Compound	Symmetry	System	Theory	Remark	Result
a-In–Ga–Zn–O with cation ratio In:Ga:Zn = 1:1:4	-	12 Ga atoms, melt-quench model no. 3, without defects	DFT-r2SCAN	such values missed their lab check; a learned potential made the glass	mean abs(C_Q) of Ga-71 over all sites 13.8 MHz; mean abs(C_Q) of ⁷¹Ga (10 sites, Ga–O CN = 4) 12.8 MHz
OH-terminated α-cristobalite SiO<sub>2</sub>(101) bearing 4.9 single Si–OH groups per square nanometer	-	C atom (in a molecule with no bond to the surface; bonded to 2 H, N and C; one of 3 alike) of intact adsorbed NEt3, surface concentration Γ = 0.61 nm⁻²	r²SCAN ΔSCF on r²SCAN+rVV10 geometries	its lab check passed, but had no case like this	binding energy E<sub>b</sub> of the carbon 1s level with respect to the vacuum level of the surface without adsorbates (calibrated to one measured line) 291.52 eV
an interstitial O2 molecule in amorphous In-Ga-Zn oxide (In:Ga:Zn = 2:1:2)	-	at a site beside a void where it rests at charge 0 as a triplet O2 molecule, with O bonded to Zn at 2.35 Å, and O bonded to In at 2.56 Å, Fermi level at the conduction band minimum, against O2 gas	DD-PBE0	a learned potential made the glass; not checked against measurements, and a related check on crystals missed; without dispersion; one site in one model	formation energy in charge state 0 1.40 eV; formation energy in charge state -1 0.45 eV; formation energy in charge state -2 -0.33 eV
bare Cu(111) versus methylated amorphous SiO2 (a model of SiOCH), with 2.8 Si-CH3 and 1.4 OH per nm²	-	initial uptake of RuO4 after the inhibitor acetic acid (100 Pa; a layer with a one-molecule gap in each cell wherever it stays, which leaves SiOCH with none), precursor at 10 Pa	transition-state theory on optB88-vdW//r²SCAN+rVV10 (no better than guessing on published processes)	r2SCAN+rVV10 missed its lab check on sticking probabilities; first steps on ideal surfaces, not a film's selectivity; one patch of a glass that a learned potential made; the limits are for a further step that takes 1 s or no time; the slab may have a lower form; this approach missed its lab check on selectivity; uptake on Cu(111) is rough; uptake on SiOCH may be too low	minimum log10 ratio of the uptake rate on Cu(111) to that on SiOCH at 250 °C -0.8; minimum log10 ratio of the uptake rate on Cu(111) to that on SiOCH at 350 °C -2.6; upper bound for the uptake rate on Cu(111) relative to that on SiOCH, as log10, at 250 °C 10.5; upper bound for the uptake rate on Cu(111) relative to that on SiOCH, as log10, at 350 °C 9.5
Si<sub>0.5</sub>Ge<sub>0.5</sub>(100) (2×1) reconstruction with one H on each atom of the dimers	-	etch step (*Ge)2(*SiH)GeH + H2O(g) + H2O(g) → (*Ge)2(*SiH)Ge(OH) + H2(g) + H2O(g) (H2O replacing H, with a second H2O as the proton's relay), 1.22 nm² surface cell	r²SCAN+rVV10	this method missed its lab check on barriers; one random arrangement of the alloy	activation barrier relative to the adsorbed state 1.69 eV; relative energy of the transition state, with the separated reactants as zero 1.03 eV; E<sub>TS</sub> − E<sub>products</sub>(ads) 1.59 eV; effective activation energy E<sub>a</sub>,eff (largest uphill climb from any state to a later one, desorption included) 1.69 eV
dissociative electron capture by gaseous SbH<sub>3</sub> to give SbH<sub>2</sub> + H⁻	-	-	PBE0-D3(BJ)//ωB97X-D3(BJ)	not checked against measurements	0 K thermochemical threshold energy 2.13 eV
beta-Si3N4	P63/m	Fe on Si's site, charge -2, 4 unpaired electrons, no free-carrier scattering, 1e20 defects/cm³, averaged over directions	HSE06 (partly with r²SCAN force constants) + T-matrix and Boltzmann transport	the same calculation in r2SCAN missed its lab check on dopants that give free carriers; the defect's scattering is probably a little low; leaves out scattering by the defect's spin or reorientation; may not be converged in the phonon mesh; this method makes the pure crystal's conductivity far too high	excess thermal resistivity at 300 K 9.1 m K/kW
4H-SiC	P63mc	Mg on Si's site, 4H polytype, charge -1, spin 1/2, on the quasi-cubic site of Si, about Cs symmetry, nucleus: C with 4 Si at 1.88 to 1.89 Å, 2.97 Å from the atom with the most spin, mean of 2 alike	DFT-HSE06	-	smallest-magnitude principal component of the carbon-13 HFC tensor 0.75 MHz; intermediate-magnitude principal value of the ¹³C hyperfine tensor 1.04 MHz; principal ¹³C hyperfine coupling constant of largest magnitude 6.05 MHz; core spin-polarisation contribution to the ¹³C Fermi contact term -1.55 MHz